formula & case & method & remark & zero-point correction to the transition-state energy (relative to the separated reactants) [eV] \\
\hline
H/Si(111) at a coverage of one H on every top-layer Si atom & etch step (*Si)3SiH + Br(g) → (*Si)3Si• + HBr(g) (Br• taking H), cell area 1.15 nm² & r2SCAN+rVV10 & the saddle may be that of another motion; without the halogen atom's spin-orbit coupling & -0.07 \\